First-principles data

We ran HSE06 on N_Si associated with H near the interface between SiO₂ and Si(001), model 2 (a-SiO₂ side of interface 1, d = 0.8 Å) (remark: one site in one model; one charge is only metastable; includes a wider rearrangement of the stack; its depth differs with its charge; this method missed its lab check) and found that its 0/-1 CTL with respect to the VBM of Si is 3.94 eV and its 0/-2 CTL with respect to the VBM of Si is 2.56 eV.